First-principles data

r2SCAN run on Mo3 N5 W2 [P-6m2], P(N) defect (site 1 of 3), 6.67% P finished: lattice constant a = 2.894 Å, lattice constant c = 14.54 Å, mean distance from the doped site to its 6 nearest neighbours = 2.385 Å, change in volume per atom = 3.485 %
r2SCAN run on Ca2Pt7GaSi3 [I-4m2] finished: lattice constant a = 4.017 Å, lattice constant c = 27.64 Å
r2SCAN run on As3 Cd2 K1 Zn2 [R-3m] finished: lattice constant a = 4.233 Å, lattice constant c = 37.77 Å
r2SCAN run on Ag4 Se5 Sn2 [P-1], P(Se) defect (next to 6 Sn), 1 in 15 finished: lattice constant a = 4.155 Å, lattice constant b = 4.147 Å, lattice constant c = 18.42 Å, mean distance from the doped site to its 6 nearest neighbours = 2.832 Å, change in volume per atom = -1.859 %
r2SCAN run on Ba4 Ge1 I2 Te1 [P2/m], Si(Ge) defect, 1 in 4 finished: lattice constant a = 8.689 Å, lattice constant b = 4.977 Å, lattice constant c = 8.793 Å, mean distance from the doped site to its 6 nearest neighbours = 3.283 Å, change in volume per atom = -0.053 %
r2SCAN run on Ge4 Mo3 Si4 Ta1 [Pm] finished: lattice constant a = 6.249 Å, lattice constant b = 3.389 Å, lattice constant c = 8.588 Å
r2SCAN run on Na1 O8 Rb3 W2 [P-3m1], vanadium-for-W substitution, 1 in 6 finished: lattice constant a = 6.133 Å, lattice constant c = 7.899 Å, mean distance from the doped site to its 4 nearest neighbours = 1.711 Å, change in volume per atom = -0.538 %
r2SCAN run on C2 Hf1 Ta1 [R-3m] finished: lattice constant a = 3.207 Å, lattice constant c = 15.79 Å
r2SCAN run on Al1 Co1 Ti1 [I4mm] finished: lattice constant a = 2.819 Å, lattice constant c = 10.12 Å, density = 5.526 g/cm³, mean distance to the nearest neighbour = 2.490 Å, shortest distance between two atoms = 2.470 Å
r2SCAN run on Mg5La2Y [I4/mmm] finished: lattice constant a = 5.224 Å, lattice constant c = 16.42 Å, density = 3.617 g/cm³, mean distance to the nearest neighbour = 3.226 Å, shortest distance between two atoms = 3.186 Å
HSE06 run on Cl2 F1 H1 Sr2 [P-4m2] finished: lattice constant a = 4.131 Å, lattice constant c = 6.977 Å
r2SCAN run on Al4 Co2 Ta1 Ti1 [P4mm], Hf(Ta) defect, 1 in 4 finished: lattice constant a = 3.851 Å, lattice constant c = 7.838 Å, mean distance from the doped site to its 12 nearest neighbours = 2.786 Å, change in volume per atom = 0.990 %
r2SCAN run on mullite-type Bi2Fe4O9, S(O) defect (site 3 of 4), 1 in 18 (remark: not the ground state) finished: lattice constant a = 8.200 Å, lattice constant b = 8.382 Å, lattice constant c = 6.148 Å, mean distance from the doped site to its 3 nearest neighbours = 2.413 Å, change in volume per atom = 2.663 %
r2SCAN run on Al1 C2 Ge13 [Cm], close pair finished: lattice constant a = 12.76 Å, lattice constant b = 15.24 Å, lattice constant c = 9.086 Å, shortest distance between the two Al atoms = 2.619 Å
PBEsol run on Li3 Np1 O4 [Fmmm] finished: lattice constant a = 6.277 Å, lattice constant b = 8.236 Å, lattice constant c = 12.76 Å
PBEsol run on Mg1 Mn1 Se2 [P-4m2] finished: lattice constant a = 4.167 Å, lattice constant c = 5.824 Å, density = 3.895 g/cm³, mean distance to the nearest neighbour = 2.528 Å, mean distance from Se to its 4 nearest neighbours = 2.542 Å